| Formula | Space group | System | Functional | Remark | Result |
|---|---|---|---|---|---|
| LaYV2O8 | I-4m2 | at 12 GPa | r2SCAN | - | change in cell volume -7.612 % |
| rhombohedral Mg2SeTe | R-3m, no. 166 | - | HSE06 | - | ΔE_f -1.15 eV/atom |
| trigonal TiTaNbRu3 | P3m1, no. 156 | - | r2SCAN+SOC | - | ΔE_f -0.47 eV/atom |
| rhombohedral Li3NbS3Te | R3m, no. 160 | -1% (0001) biaxial strain | r2SCAN | without LO-TO splitting | highest-frequency Γ mode without LO–TO splitting 478 1/cm |